DFT results

According to rigid-ion Morse (force field), MgZn5O6 [P-3m1] (remark: without LO-TO splitting) has a top zone-centre optical mode of 718 cm⁻¹.
According to HISS, rhombohedral Ge3Bi2S6 [R3m, #160] has a calculated bandgap of 0.0 eV.